First-principles data

## monoclinic Ge5SiN8 (space group Pm)
GGA-PBE results
calculated energy band gap: 2.16 eV

## RbLiSO (space group P3m1), on the lattice of KLiSO
GGA-PBE results
calculated energy band gap: 0.75 eV

## InGaP2 (space group Pmn21), -1.5% biaxial strain in the (001) plane
GGA-PBE results
calculated energy band gap: 0.86 eV
lab value: unstrained Ga0.5In0.5P (alloy, F-43m): band gap 1.92 eV (298 K, totally disordered alloy, near 1:1 Ga:In)

## γ-InSe (space group R3m)
HSE06+D3(BJ)-ATM results
calculated energy band gap: 1.01 eV
lab value: band gap 1.25 eV (γ, single crystal, 298 K, PL peak energy, exfoliated multilayer flake about 20 nm thick, photoluminescence)

## elpasolite LuLiCs2Cl6
WC results
calculated energy band gap: 5.07 eV

## rhombohedral LuRbSe2 (space group R-3m), +3% [0001] uniaxial strain
PW91 results
calculated energy band gap: 1.90 eV

## hexagonal AlBNP (space group P-6m2)
LDA results
calculated energy band gap: 0.70 eV

## Y2GeSiO7 (space group Cm), +1.5% biaxial strain in the (010) plane, other dimensions held
HSE06@PBE results
calculated energy band gap: 5.98 eV

## monoclinic GeSi2N4 (space group P2_1/m)
GGA-PBEsol results
calculated energy band gap: 3.84 eV

## β-Si3N4
GGA-PBE results
calculated energy band gap: 4.21 eV
lab value: Si3N4 (amorphous): band gap 5.0 eV (stoichiometric)

## fluorite-type HgF2
GW (G0W0 from PBE) results
calculated energy band gap: 2.35 eV

## monoclinic GaB4N3As2 (space group Cm)
PBEsol+D3(BJ) results
calculated energy band gap: 0.63 eV

## cubic PtZrGe (space group F-43m)
HSE results
calculated energy band gap: 1.67 eV

## orthorhombic AuCoHfLa (space group Amm2)
LAK results
calculated energy band gap: 0.00 eV

## LiBaLaHf3O9 (space group P3m1)
GGA-PBE results
calculated energy band gap: 3.54 eV

## MgZn4SeTe4 (space group Imm2), -1.2% uniaxial strain along [001]
GGA-PBE results
calculated energy band gap: 1.20 eV

## CuAu-ordered InGaSb2 (space group P-4m2), P = 1.5 GPa
LDA results
calculated energy band gap: 0.00 eV
lab value: Ga0.5In0.5Sb (alloy, F-43m) at ambient pressure: band gap 0.34 eV

## hexagonal ZnS (space group P6_3/mmc), same cell size and shape as NiS
LDA results
calculated energy band gap: 0.41 eV
lab value: unstrained ZnS (sphalerite, F-43m): band gap 3.6 eV (at Γ)

## tetragonal LiBSiS4 (space group I-4)
PBE0@PBE results
calculated energy band gap: 4.66 eV

## MoO3, ultrathin sheet
HSE results
calculated energy band gap: 2.87 eV

## Heusler InCo2Fe (space group Fm-3m), +2% [111] uniaxial strain
TPSS results
calculated energy band gap: 0.00 eV

## cubic ZrCaO3 (space group Pm-3m), same cell size and shape as SrZrO3
GW (G0W0 from PBEsol) results
calculated energy band gap: 4.80 eV

## rhombohedral Ge3Si3N8 (space group R3)
GGA-PBEsol results
calculated energy band gap: 3.04 eV

## rhombohedral ZrHf4C5 (space group R-3m), (0001)-plane biaxial strain: -2.25%
GGA-PBEsol results
calculated energy band gap: 0.00 eV